Simulation summary

bixbyite In2O3 (space group Ia-3), Sn on In's site next to interstitial O, charge 0, spin 1/2, on the In site with 6 O at a mean 2.19 Å, about C1 symmetry, nucleus: In with 6 O at 2.11 to 2.22 Å, 2.11 Å from the atom with the most spin; r²SCAN on HSE06 geometries (remark: this charge is never the stable one; the isotropic part lacks core polarization); isotropic ¹¹⁵In hyperfine coupling a: -63.8 MHz; axial ¹¹⁵In hyperfine coupling b (A∥ = a + 2b): -1.72 MHz
zincblende indium phosphide (space group F-43m), In_P, charge 0, spin 1, about C3v symmetry, nucleus: In with 4 In at 2.65 to 2.79 Å, part of the defect and with the most spin; HSE06 hybrid DFT (remark: the isotropic part lacks core polarization); isotropic ¹¹⁵In hyperfine coupling a: -177 MHz; axial ¹¹⁵In hyperfine coupling b (A∥ = a + 2b): -72.6 MHz
IGZO (InGaZnO4) (space group P2/m), W_In-Mg_Zn complex, Ga and Zn ordered in rows, charge +2, spin 1/2, on the In site with 6 O at a mean 2.19 Å, about C1 symmetry, nucleus: In with 6 O at 2.13 to 2.29 Å, 3.35 Å from the atom with the most spin, mean of 2 alike; PBEsol on HSE06 geometries (remark: sensitive to the k-mesh; the isotropic part lacks core polarization); isotropic ¹¹⁵In hyperfine coupling a: 685 MHz; axial ¹¹⁵In hyperfine coupling b (A∥ = a + 2b): 5.69 MHz
monoclinic hafnium oxide (space group P2_1/c), Cu_i-In_Hf complex, charge +1, spin 1/2, about C1 symmetry, nucleus: In with 7 O at 2.11 to 2.38 Å and 1 Cu at 2.51 Å, part of the defect, 2.51 Å from the atom with the most spin; PBEsol on HSE06 geometries (remark: the isotropic part lacks core polarization); isotropic ¹¹⁵In hyperfine coupling a: -24.0 MHz; axial ¹¹⁵In hyperfine coupling b (A∥ = a + 2b): -0.44 MHz